{"formula": "L12 Pt3Ge", "sg": "Pm-3m, #221", "xc": "GGA-PBEsol", "ΔEf [eV per atom]": -0.26}
{"formula": "Ta2P", "sg": "Pnma, #62", "xc": "OFR2", "cell volume per atom [Å3/atom]": 15.6}